orthorhombic NaGaH$_4$ [Cmcm, #63] was studied in r2SCAN, where its mean ΔE for complete H$_2$ loss equals 0.31 eV per molecule and its relative mass loss Δm/m$_0$ on full H$_2$ removal equals 4.17 %.
Ni9H [I4/mmm] (species: H2, start: crystal) was studied in r2SCAN (remark: the crystal is unstable), where its mean ΔE for complete H$_2$ loss equals -0.42 eV per molecule.